Computed values

crystal  symmetry  system  functional  surface formation energy [J/m2]
ScPd2In7  I4/mmm  (100) surface, 9.0 Å film  SevenNet-0 (machine-learned potential)  0.53